(100) face of Si₀.₅Ge₀.₅ with a dimer reconstruction of 2×1 periodicity and one chemisorbed hydrogen per dimer atom, recoil ejection of Ge from the surface, out-of-plane outward kick to Ge, surface bonds 3 Ge-Ge and 1 Ge-Si, 2.66 Å below the highest atom, 1.22 nm² cell, T 0 K by r2SCAN molecular dynamics (remark: not checked against measurements; it probably has to squeeze past another atom; a weaker kick sends it skimming sideways, and might free it in the end; from the kinematics of one elastic head-on hit from behind, so not a sputtering threshold) → lowest helium-ion bombardment energy capable of producing the threshold recoil 55.1 eV, lowest neon-ion bombardment energy capable of producing the threshold recoil 16.0 eV, lowest argon-ion bombardment energy capable of producing the threshold recoil 11.9 eV, lowest krypton-ion bombardment energy capable of producing the threshold recoil 11.0 eV, lowest xenon-ion bombardment energy capable of producing the threshold recoil 11.9 eV, electron beam energy at the knock-on threshold 283 keV